gaseous C3F8, name: octafluoropropane / binary-encounter-Bethe (BEB) theory on G0W0 levels//ωB97X-D3(BJ) (remark: not checked against measurements) / total electron-impact ionization cross section at 15 eV 0.0339 Å² / total electron-impact ionization cross section at 20 eV 1.07 Å² / total electron-impact ionization cross section at 30 eV 4.85 Å² / total electron-impact ionization cross section at 50 eV 9.63 Å² / total electron-impact ionization cross section at 70 eV 11.9 Å² / total electron-impact ionization cross section at 100 eV 13.1 Å²